formula & space group & theory & B$_{0}$ [GPa] \\
\hline
monoclinic Ba$_{4}$Cl$_{4}$Si & C2/m, no. 12 & DFT (PBEsol) & 19 \\